We ran PBE+D3(BJ) on a sheet of GaNbS2Se2 [Pm] (1 layer) and found that its E_form is -0.58 eV per atom.

When Sn2Ge2Se2STe [Pm] is calculated with PET-MAD-S 1.6 (machine-learned potential) (remark: doubtful: it includes the strain energy of another functional's geometry), the E_form is -0.24 eV per atom.